Simulation summary

| Crystal | Space group | Functional | Result |
|---|---|---|---|
| monoclinic FrCeAgTe3 | P2_1/m | r2SCAN+rVV10 | mean Fr Bader volume 44.2 Å3; mean Ag Bader volume 22.5 Å3; mean Ce Bader volume 21.2 Å3; mean Te Bader volume 45.8 Å3 |
| tetragonal La2Au4SnGe3 | P-4m2 | r²SCAN | interband ε_2 averaged over 800–2500 nm 27 |